ZrTiSe2Te2, As substituting for Te (site 4 of 4) in a sheet, 1 in 12 | DFT (r2SCAN) | substitution energy 0.95 eV
ZrSn3Se8 in P2/m, monoclinic | rVV10 | volume 26.9 A^3/atom